Simulation summary

According to r²SCAN, Ce4Rh4Si3 (C2/c) has a cerium 5d occupation number per atom of 2.2, an occupied Ce 5d band centre relative to EF of -2.62 eV, a cerium 4f occupation number per atom of 1.1, an occupied Ce 4f band centre relative to EF of -0.53 eV, a rhodium 4d occupation number per atom of 8.3 and an occupied Rh 4d band centre relative to EF of -2.91 eV. According to r²SCAN, LaNiCuSi2 (I-4m2) has a copper 3d occupation number per atom of 9.7, an occupied Cu 3d band centre relative to EF of -3.67 eV, a silicon 3p occupation number per atom of 3.1 and an occupied Si 3p band centre relative to EF of -3.19 eV. At the r²SCAN level, TiCuAl (Cmcm) shows a titanium 3d occupation number per atom of 3.0, an occupied Ti 3d band centre relative to EF of -1.79 eV, a copper 3d occupation number per atom of 9.7, an occupied Cu 3d band centre relative to EF of -3.89 eV, an aluminum 3p occupation number per atom of 2.7 and an occupied Al 3p band centre relative to EF of -3.32 eV. At the r²SCAN level, Ag4In5 (C2/m) shows a silver 4d occupation number per atom of 9.8, an occupied Ag 4d band centre relative to EF of -5.29 eV, an indium 5s occupation number per atom of 1.3, an occupied In 5s band centre relative to EF of -5.13 eV, an indium 5p occupation number per atom of 2.1 and an occupied In 5p band centre relative to EF of -3.38 eV. At the r²SCAN level, CsBiUO6 (Imma) shows a cesium 5p occupation number per atom of 6.0, a Cs 5p-band center vs. VBM (occupied states) of -6.56 eV, a bismuth 6s occupation number per atom of 1.0, a Bi 6s-band center vs. VBM (occupied states) of -8.61 eV, a bismuth 6p occupation number per atom of 1.0 and a Bi 6p-band center vs. VBM (occupied states) of -3.99 eV. At the r2SCAN+rVV10 level, CaIn3Bi4 (C2/m) shows an indium 5s occupation number per atom of 1.6, an occupied In 5s band centre relative to EF of -4.43 eV, an indium 5p occupation number per atom of 1.6, a bismuth 6s occupation number per atom of 1.8, an occupied Bi 6s band centre relative to EF of -10.78 eV and a bismuth 6p occupation number per atom of 3.3. According to r²SCAN, La3FeSi3 (C2/m) has a silicon 3p occupation number per atom of 2.9 and an occupied Si 3p band centre relative to EF of -2.48 eV. According to r2SCAN+rVV10, ordered Cs0.375Rb0.125K0.5Cl (R-3m) has a chlorine 3p occupation number per atom of 5.8 and a Cl 3p-band center vs. VBM (occupied states) of -0.38 eV.